First-principles data

* In3Ga2N4As (No. 160), uniaxial ε_[0001] = +2.25%, ε⊥ = 0: r2SCAN wavenumber of the lowest-lying optical phonon at the Brillouin zone centre (negative if imaginary) 46.47 cm⁻¹
* AlScGe2O7 (No. 5): r2SCAN wavenumber of the lowest-lying optical phonon at the Brillouin zone centre (negative if imaginary) 46.82 cm⁻¹, relative permittivity εr (electronic contribution, averaged over directions) 3.476, zero-frequency electronic refractive index (directional average) 1.864
* Mg2PbSiSb4 (No. 82), (001) in-plane biaxial strain of -0.8%: r2SCAN wavenumber of the lowest-lying optical phonon at the Brillouin zone centre (negative if imaginary) 41.65 cm⁻¹
* LiSc2NbO6 (R3): PBEsol wavenumber of the lowest-lying optical phonon at the Brillouin zone centre (negative if imaginary) 164.2 cm⁻¹, relative permittivity εr (electronic contribution, averaged over directions) 4.688, zero-frequency electronic refractive index (directional average) 2.165, extraordinary minus ordinary refractive index -0.074
* PdInSn (No. 131): LDA wavenumber of the lowest-lying optical phonon at the Brillouin zone centre (negative if imaginary) 81.78 cm⁻¹
* FrGaTe2 (No. 194): PBEsol wavenumber of the lowest-lying optical phonon at the Brillouin zone centre (negative if imaginary) 22.73 cm⁻¹
* SrThCl6 (No. 148): SG4 wavenumber of the lowest-lying optical phonon at the Brillouin zone centre (negative if imaginary) 48.96 cm⁻¹
* YCuZnAl2 (No. 107): HSE06 wavenumber of the lowest-lying optical phonon at the Brillouin zone centre (negative if imaginary) 116.7 cm⁻¹
* Pd5Hf (No. 65), cell parameters taken from Pd5Zn: PBEsol wavenumber of the lowest-lying optical phonon at the Brillouin zone centre (negative if imaginary) 127.7 cm⁻¹
* TaPt (Pmma): r2SCAN wavenumber of the lowest-lying optical phonon at the Brillouin zone centre (negative if imaginary) 56.43 cm⁻¹
* Be4CdTe5 (No. 119), uniaxially strained by +0.8% along [001]: r2SCAN wavenumber of the lowest-lying optical phonon at the Brillouin zone centre (negative if imaginary) 40.95 cm⁻¹
* Sr2Cu2In (No. 71): PBEsol wavenumber of the lowest-lying optical phonon at the Brillouin zone centre (negative if imaginary) 90.45 cm⁻¹
* BaMg2N2 (No. 164): PBEsol wavenumber of the lowest-lying optical phonon at the Brillouin zone centre (negative if imaginary) 79.91 cm⁻¹
* AlGa3N2P2 (P3m1): HSE06 (remark: doubtful: differences from other cells or methods may come from unequal k-meshes, smearings or other settings) wavenumber of the lowest-lying optical phonon at the Brillouin zone centre (negative if imaginary) 77.10 cm⁻¹
* Ca3Mg (No. 221): r2SCAN wavenumber of the lowest-lying optical phonon at the Brillouin zone centre (negative if imaginary) 122.1 cm⁻¹
* Hf6MoWCo4 (No. 139), cell parameters taken from Al6MoWCo4: PET-OMat-S (machine-learned potential) wavenumber of the lowest-lying optical phonon at the Brillouin zone centre (negative if imaginary) 75.09 cm⁻¹
* ordered Cd0.4Zn0.6Te (No. 119), [100]–[001] shear strain: +1.2%: bond-order (force field) wavenumber of the lowest-lying optical phonon at the Brillouin zone centre (negative if imaginary) 44.37 cm⁻¹
* EuIn2O4I (No. 123): MACE-MPA-0 (machine-learned potential) wavenumber of the lowest-lying optical phonon at the Brillouin zone centre (negative if imaginary) -63.20 cm⁻¹
* GaGeBi (No. 166): MACE-MPA-0 (machine-learned potential) wavenumber of the lowest-lying optical phonon at the Brillouin zone centre (negative if imaginary) 25.05 cm⁻¹
* Sn2PtSe6 (No. 162), (0001) in-plane biaxial strain of -0.75%: rVV10 wavenumber of the lowest-lying optical phonon at the Brillouin zone centre (negative if imaginary) 46.43 cm⁻¹
* ordered AlP0.5Sb0.5 (No. 12): PET-OMat-S (machine-learned potential) wavenumber of the lowest-lying optical phonon at the Brillouin zone centre (negative if imaginary) 100.2 cm⁻¹
* 2H beta-GaSe, +2% (10-10) biaxial strain, out-of-plane dimension fixed: rVV10 wavenumber of the lowest-lying optical phonon at the Brillouin zone centre (negative if imaginary) 13.15 cm⁻¹
* RbCdIrBr4Cl2 (C2), +2.4% biaxial strain in the (100) plane: r2SCAN wavenumber of the lowest-lying optical phonon at the Brillouin zone centre (negative if imaginary) 30.48 cm⁻¹, relative permittivity εr (electronic contribution, averaged over directions) 3.220, zero-frequency electronic refractive index (directional average) 1.794
* Li2ZnSnS3Se (No. 1): r2SCAN wavenumber of the lowest-lying optical phonon at the Brillouin zone centre (negative if imaginary) 88.36 cm⁻¹
* Li2Ba2ZrS5 (C2/m), +0.5% biaxial strain in the (001) plane: PBEsol wavenumber of the lowest-lying optical phonon at the Brillouin zone centre (negative if imaginary) 39.50 cm⁻¹
* BaMgSiSn2 (No. 119): PBEsol wavenumber of the lowest-lying optical phonon at the Brillouin zone centre (negative if imaginary) 27.12 cm⁻¹
* BaOsO3 (Pm-3m), at 4 GPa: PBEsol wavenumber of the lowest-lying optical phonon at the Brillouin zone centre (negative if imaginary) 125.5 cm⁻¹
* CdZn5S4Se2 (P3m1), +2.25% shear strain between [11-20] and [1-100]: PET-MAD-S 1.6 (machine-learned potential) wavenumber of the lowest-lying optical phonon at the Brillouin zone centre (negative if imaginary) 27.33 cm⁻¹
* ordered Mg0.5Cd0.5O (No. 160): r2SCAN wavenumber of the lowest-lying optical phonon at the Brillouin zone centre (negative if imaginary) 88.35 cm⁻¹, average lattice thermal conductivity at 300 K 24.42 W m⁻¹ K⁻¹, basal-plane (⊥ c) lattice thermal conductivity at T = 300 K 29.00 W m⁻¹ K⁻¹, isotropic average of the lattice thermal conductivity tensor at 300 K in the absence of isotopic disorder 26.07 W m⁻¹ K⁻¹
* TeSe3O (No. 1), (010) in-plane biaxial strain of -2%: r2SCAN wavenumber of the lowest-lying optical phonon at the Brillouin zone centre (negative if imaginary) 36.24 cm⁻¹
* SnGeO4 (I-4m2), +1% biaxial strain in the (001) plane: r2SCAN wavenumber of the lowest-lying optical phonon at the Brillouin zone centre (negative if imaginary) 139.0 cm⁻¹, average lattice thermal conductivity at 300 K 12.32 W m⁻¹ K⁻¹, basal-plane (⊥ c) lattice thermal conductivity at T = 300 K 12.98 W m⁻¹ K⁻¹, c-axis component of the lattice thermal conductivity tensor at 300 K 11.01 W m⁻¹ K⁻¹, isotropic average of the lattice thermal conductivity tensor at 300 K in the absence of isotopic disorder 12.48 W m⁻¹ K⁻¹
* CsRb3Se2 (P-4m2): r2SCAN wavenumber of the lowest-lying optical phonon at the Brillouin zone centre (negative if imaginary) 44.68 cm⁻¹, average lattice thermal conductivity at 300 K 1.135 W m⁻¹ K⁻¹, basal-plane (⊥ c) lattice thermal conductivity at T = 300 K 1.186 W m⁻¹ K⁻¹, c-axis component of the lattice thermal conductivity tensor at 300 K 1.031 W m⁻¹ K⁻¹, isotropic average of the lattice thermal conductivity tensor at 300 K in the absence of isotopic disorder 1.137 W m⁻¹ K⁻¹